Al$_2$Fe$_8$Ge (C2/m, no. 12) by DFT (r2SCAN) → shear elastic modulus 52 GPa, Young's modulus (Y) 140 GPa
PbBF$_4$Cl (Pmn2$_1$, no. 31) by r²SCAN+rVV10 → shear elastic modulus 18 GPa, Young's modulus (Y) 49 GPa
Os$_3$Mo (Pm$\bar{3}$m, no. 221) by DFT (r2SCAN) → shear elastic modulus 225 GPa, Young's modulus (Y) 565 GPa
ZrY$_2$O$_5$ (Cmcm, no. 63) by DFT (r2SCAN) → shear elastic modulus 50 GPa, Young's modulus (Y) 136 GPa
Zn$_2$AcCa (Fm$\bar{3}$m, no. 225) by DFT (PBEsol) → shear elastic modulus 25 GPa, Young's modulus (Y) 62 GPa
Ta$_2$Ti$_2$C$_3$ (C2/m, no. 12) by DFT (r2SCAN) → shear elastic modulus 142 GPa, Young's modulus (Y) 355 GPa
SnLi$_5$ (P6/mmm, no. 191) by DFT (r2SCAN) → shear elastic modulus 16 GPa, Young's modulus (Y) 40 GPa
Cu3Au-type Pt$_3$Mn by DFT (r2SCAN) → shear elastic modulus 94 GPa, Young's modulus (Y) 247 GPa
LuTaN2 (P63/mmc) by DFT (r2SCAN) → shear elastic modulus 195 GPa, Young's modulus (Y) 474 GPa
In4SnSb2Se (I-42m) by r²SCAN+rVV10 → shear elastic modulus 20 GPa, Young's modulus (Y) 51 GPa
Al2TeSe2 (I41md) by r²SCAN+rVV10 → shear elastic modulus 20 GPa, Young's modulus (Y) 49 GPa
AgHgAsO4 (Cmcm) by DFT (r2SCAN) → shear elastic modulus 11 GPa, Young's modulus (Y) 31 GPa
Zr2Ta2C3 (C2/m) by DFT (r2SCAN) → shear elastic modulus 150 GPa, Young's modulus (Y) 366 GPa
HfTaN (P4/nmm) by DFT (r2SCAN) → shear elastic modulus 123 GPa, Young's modulus (Y) 314 GPa
SnIn$_2$ZnO$_6$ (R3, no. 146) by DFT (r2SCAN) → shear elastic modulus 69 GPa, Young's modulus (Y) 184 GPa
ordered Sb$_2$Te$_{1.5}$S$_{1.5}$ (R3m, no. 160) by r²SCAN+D4 → shear elastic modulus 17 GPa, Young's modulus (Y) 43 GPa
Sn5SbTe4 (I4/m) by r²SCAN+rVV10 → shear elastic modulus 25 GPa, Young's modulus (Y) 64 GPa
TaSc$_2$C$_2$ (P$\bar{3}$m1, no. 164) by DFT (r2SCAN) → shear elastic modulus 88 GPa, Young's modulus (Y) 218 GPa
InGeTe (R$\bar{3}$m, no. 166) by DFT (r2SCAN) → shear elastic modulus 14 GPa, Young's modulus (Y) 34 GPa
Mn$_2$TmO$_5$ (Pbam, no. 55) by DFT (r2SCAN) → shear elastic modulus 96 GPa, Young's modulus (Y) 246 GPa
Fe$_6$NbGe$_6$ (P6/mmm, no. 191) by DFT (r2SCAN) → shear elastic modulus 92 GPa, Young's modulus (Y) 228 GPa
InZnAsS (R3m, no. 160) by DFT (r2SCAN) → shear elastic modulus 29 GPa, Young's modulus (Y) 75 GPa
VF2 (P42/mnm) by DFT (r2SCAN) → shear elastic modulus 28 GPa, Young's modulus (Y) 77 GPa
NiFeS4 (P21/c) by DFT (r2SCAN) → shear elastic modulus 101 GPa, Young's modulus (Y) 235 GPa
Ni$_2$Nd$_3$Ge$_2$ (Pbcm, no. 57) by DFT (r2SCAN) → shear elastic modulus 34 GPa, Young's modulus (Y) 90 GPa
Cu5GaP (P4/mmm) by DFT (r2SCAN) → shear elastic modulus 54 GPa, Young's modulus (Y) 143 GPa
InHf$_3$O (Cmcm, no. 63) by DFT (r2SCAN) → shear elastic modulus 61 GPa, Young's modulus (Y) 160 GPa
VCo (Fd-3m) by DFT (r2SCAN) → shear elastic modulus 104 GPa, Young's modulus (Y) 264 GPa
Cu3ScO6 (Cmmm) by r²SCAN+U → shear elastic modulus 79 GPa, Young's modulus (Y) 208 GPa
Sc2Sn5 (Pmmn) by DFT (r2SCAN) → shear elastic modulus 39 GPa, Young's modulus (Y) 99 GPa
ZnPd$_2$ (Pnma, no. 62) by DFT (r2SCAN) → shear elastic modulus 52 GPa, Young's modulus (Y) 142 GPa
Ni$_2$MgNd$_2$ (P4/mbm, no. 127) by DFT (r2SCAN) → shear elastic modulus 25 GPa, Young's modulus (Y) 67 GPa